Calculated properties

crystal & space group & case & method & result & lab value \\
\hline
AgTaO₃ & Pm3̄m & - & DD-r²SCANH & calculated smallest valence-to-conduction band gap at the same k-point 4.050 eV & - \\
r-BN & R3m & P = 1 GPa & HSE06+BSE & EB of the lowest-lying direct exciton 0.802 eV; photon energy of the first optically allowed exciton resonance 5.222 eV; 589 nm refractive index with excitonic contributions included 2.211 & BN (cubic (zincblende), F-43m) at ambient pressure: refractive index 2.117 (at 589 nm, 300 K); BN (hexagonal, P63/mmc) at ambient pressure: exciton binding energy 130 meV \\